amorphous InGaZnO4, Zn atom (bonded to 4 O; 3.38 Å from the defect) at interstitial H (charge -1; as H on metal; nearest metals In at 1.9 Å, Zn at 2.1 Å, Ga at 2.1 Å, Zn at 2.3 Å and In at 3.1 Å) by DFT (r2SCAN) (remark: such values missed their lab check; a learned potential made the glass; usually not the lowest form at this charge) → C_Q(⁶⁷Zn) 13.5 MHz, asymmetry ηQ of the quadrupole coupling tensor 0.51